Calculated properties

Compound, Symmetry, Functional, Result
Sc2TaRh5B2, "P4/mbm, tetragonal", r2SCAN meta-GGA, per-atom electron population of the occupied Sc(3d) states 1.7; band center ε_3d − EF of occupied Sc states -3.08 eV; per-atom electron population of the occupied Ta(5d) states 3.7; band center ε_5d − EF of occupied Ta states -3.65 eV; per-atom electron population of the occupied Rh(4d) states 8.2; band center ε_4d − EF of occupied Rh states -3.65 eV
Y2InSi2, "P4/mbm, tetragonal", r2SCAN meta-GGA, bare conduction-electron plasma energy Ep 3.65 eV; minimum unscreened ħω_p over polarizations 3.53 eV; lowest plasmon frequency 14.53 eV; opaque-surface solar absorptance α_sol 46 %; daylight transmittance of a 10 nm film 21 %; width of the photon-energy range with hyperbolic dispersion 0.00 eV
SrW4O12, "Im-3m, cubic", r2SCAN+U, interband ε2 averaged over 800–2500 nm 1.1
C11H7NO2, "P-1, triclinic", r2SCAN+rVV10 shifted to the HSE06 gap, threshold energy for direct absorption of 1 per micrometer 2.81 eV; calculated absorption onset energy minus bandgap 0.09 eV; threshold energy for direct absorption of 10 per micrometer 3.01 eV; coefficient of direct absorption for 589 nm light 0.00 per μm; ideal solar cell efficiency for a 0.5 μm thick absorber with direct absorption only 6.2 %